DFT results

compound & system & theory & length of the shortest adsorbate-to-surface As-Ta bond [Å] \\
\hline
AsH$_3$ adsorbed on the clean Ta(110) surface & coverage 0.81 per nm², reacted: split into As (on Ta) and 3 × H (on Ta), 3 As-H bonds opened & RPBE & 2.57 \\